DFT results

Ag3BaGe [I4mm] by DFT (r2SCAN) => absorption cross section per particle volume (C_abs/V) for a small sphere immersed in water, 400 to 700 nm 21 μm²/μm³, absorption cross section per particle volume (C_abs/V) for a small sphere immersed in water, 700 to 1350 nm 6.3 μm²/μm³
EuAcPd4 [F-43m] by DFT (r2SCAN) => absorption cross section per particle volume (C_abs/V) for a small sphere immersed in water, 400 to 700 nm 16 μm²/μm³, absorption cross section per particle volume (C_abs/V) for a small sphere immersed in water, 700 to 1350 nm 4.2 μm²/μm³
La6P3S2Se [C2/m] by r2SCAN+rVV10 => absorption cross section per particle volume (C_abs/V) for a small sphere immersed in water, 400 to 700 nm 8.5 μm²/μm³, absorption cross section per particle volume (C_abs/V) for a small sphere immersed in water, 700 to 1350 nm 26 μm²/μm³
Al2Ga3La2 [Cmcm] by DFT (r2SCAN) => absorption cross section per particle volume (C_abs/V) for a small sphere immersed in water, 400 to 700 nm 13 μm²/μm³, absorption cross section per particle volume (C_abs/V) for a small sphere immersed in water, 700 to 1350 nm 4.5 μm²/μm³
CrMn2Ru [Fm-3m] by DFT (r2SCAN) => absorption cross section per particle volume (C_abs/V) for a small sphere immersed in water, 400 to 700 nm 9.8 μm²/μm³, absorption cross section per particle volume (C_abs/V) for a small sphere immersed in water, 700 to 1350 nm 3.6 μm²/μm³
Co2NiRh5 [I4/mmm] by DFT (r2SCAN) => absorption cross section per particle volume (C_abs/V) for a small sphere immersed in water, 400 to 700 nm 8.9 μm²/μm³, absorption cross section per particle volume (C_abs/V) for a small sphere immersed in water, 700 to 1350 nm 2.3 μm²/μm³
Au5MgPd6 [Immm] by DFT (r2SCAN) => absorption cross section per particle volume (C_abs/V) for a small sphere immersed in water, 400 to 700 nm 19 μm²/μm³, absorption cross section per particle volume (C_abs/V) for a small sphere immersed in water, 700 to 1350 nm 5.4 μm²/μm³
CuSe5Ta2 [Cmcm] by r2SCAN+rVV10 => absorption cross section per particle volume (C_abs/V) for a small sphere immersed in water, 400 to 700 nm 14 μm²/μm³, absorption cross section per particle volume (C_abs/V) for a small sphere immersed in water, 700 to 1350 nm 5.9 μm²/μm³
Ni2BiS [Pmma] by r2SCAN+rVV10 => absorption cross section per particle volume (C_abs/V) for a small sphere immersed in water, 400 to 700 nm 17 μm²/μm³, absorption cross section per particle volume (C_abs/V) for a small sphere immersed in water, 700 to 1350 nm 6.6 μm²/μm³
AgBa2In [P21/m] by DFT (r2SCAN) => absorption cross section per particle volume (C_abs/V) for a small sphere immersed in water, 400 to 700 nm 29 μm²/μm³, absorption cross section per particle volume (C_abs/V) for a small sphere immersed in water, 700 to 1350 nm 7.4 μm²/μm³
Cu2Y2Zn [P4/mbm] by DFT (r2SCAN) => absorption cross section per particle volume (C_abs/V) for a small sphere immersed in water, 400 to 700 nm 23 μm²/μm³, absorption cross section per particle volume (C_abs/V) for a small sphere immersed in water, 700 to 1350 nm 5.4 μm²/μm³
La4IrAu [P21/m] by DFT (r2SCAN) => absorption cross section per particle volume (C_abs/V) for a small sphere immersed in water, 400 to 700 nm 24 μm²/μm³, absorption cross section per particle volume (C_abs/V) for a small sphere immersed in water, 700 to 1350 nm 4.7 μm²/μm³
AgF2Ni [R-3m] by r2SCAN+U+rVV10 => absorption cross section per particle volume (C_abs/V) for a small sphere immersed in water, 400 to 700 nm 46 μm²/μm³, absorption cross section per particle volume (C_abs/V) for a small sphere immersed in water, 700 to 1350 nm 4.5 μm²/μm³
Ca7Pd2Ag2 [Imm2] by DFT (r2SCAN) => absorption cross section per particle volume (C_abs/V) for a small sphere immersed in water, 400 to 700 nm 46 μm²/μm³, absorption cross section per particle volume (C_abs/V) for a small sphere immersed in water, 700 to 1350 nm 4.7 μm²/μm³
NiPSb [P213] by DFT (r2SCAN) => absorption cross section per particle volume (C_abs/V) for a small sphere immersed in water, 400 to 700 nm 8.0 μm²/μm³, absorption cross section per particle volume (C_abs/V) for a small sphere immersed in water, 700 to 1350 nm 2.3 μm²/μm³
Mo2W [Fmmm] by DFT (r2SCAN) => absorption cross section per particle volume (C_abs/V) for a small sphere immersed in water, 400 to 700 nm 9.2 μm²/μm³, absorption cross section per particle volume (C_abs/V) for a small sphere immersed in water, 700 to 1350 nm 4.9 μm²/μm³
Ge2LaRuSi [I4mm] by DFT (r2SCAN) => absorption cross section per particle volume (C_abs/V) for a small sphere immersed in water, 400 to 700 nm 14 μm²/μm³, absorption cross section per particle volume (C_abs/V) for a small sphere immersed in water, 700 to 1350 nm 4.3 μm²/μm³
Ca2CuP3Pt4 [P-4m2] by DFT (r2SCAN) => absorption cross section per particle volume (C_abs/V) for a small sphere immersed in water, 400 to 700 nm 20 μm²/μm³, absorption cross section per particle volume (C_abs/V) for a small sphere immersed in water, 700 to 1350 nm 8.0 μm²/μm³
AgGa4Pt3Sr2 [P-4m2] by DFT (r2SCAN) => absorption cross section per particle volume (C_abs/V) for a small sphere immersed in water, 400 to 700 nm 28 μm²/μm³, absorption cross section per particle volume (C_abs/V) for a small sphere immersed in water, 700 to 1350 nm 4.9 μm²/μm³
Au2GaGe [R3m] by DFT (r2SCAN) => absorption cross section per particle volume (C_abs/V) for a small sphere immersed in water, 400 to 700 nm 9.5 μm²/μm³, absorption cross section per particle volume (C_abs/V) for a small sphere immersed in water, 700 to 1350 nm 1.9 μm²/μm³
La2IrAl3 [P63/mmc] by DFT (r2SCAN) => absorption cross section per particle volume (C_abs/V) for a small sphere immersed in water, 400 to 700 nm 12 μm²/μm³, absorption cross section per particle volume (C_abs/V) for a small sphere immersed in water, 700 to 1350 nm 3.6 μm²/μm³
Ta2Zr [Fd-3m] by DFT (r2SCAN) => absorption cross section per particle volume (C_abs/V) for a small sphere immersed in water, 400 to 700 nm 9.5 μm²/μm³, absorption cross section per particle volume (C_abs/V) for a small sphere immersed in water, 700 to 1350 nm 4.9 μm²/μm³
N8Nb3Sc3Ti [R-3m] by DFT (r2SCAN) => absorption cross section per particle volume (C_abs/V) for a small sphere immersed in water, 400 to 700 nm 18 μm²/μm³, absorption cross section per particle volume (C_abs/V) for a small sphere immersed in water, 700 to 1350 nm 14 μm²/μm³
CuGe3Zr5 [P63/mcm] by DFT (r2SCAN) => absorption cross section per particle volume (C_abs/V) for a small sphere immersed in water, 400 to 700 nm 14 μm²/μm³, absorption cross section per particle volume (C_abs/V) for a small sphere immersed in water, 700 to 1350 nm 5.8 μm²/μm³